Simulation summary

| compound | system | functional | remark | E_seg vs. substitutional solute in bulk Mo (E_seg < 0: segregation favored) [eV] |
|---|---|---|---|---|
| Hf at the Σ7 (321)[-111] symmetric tilt grain boundary in bcc Mo | substituting on the most compressed Mo site, one solute atom per 0.93 nm² | DFT (r2SCAN) | this method missed its lab check | 0.43 |